Calculated properties

Within r²SCAN on r²SCAN+rVV10 geometries, reacted Mo(NMe2)4 (turned into C8H25MoN4 (with H from the slab, on O)) on amorphous SiO₂ surface at a coverage of 4.1 OH per nm² (adsorbed at an areal density of 0.69/nm²) (remark: one small patch, and a learned potential made the glass; the surface is metastable, as it has a lower form; other products may be lower) is found to have an adsorbate-induced VL shift vs. the surface before adsorption of -0.32 eV.